Computed values

According to MACE-MPA-0 (machine-learned potential), CoCu6 (space group R-3m) has an enthalpy of formation of 0.04 eV per atom.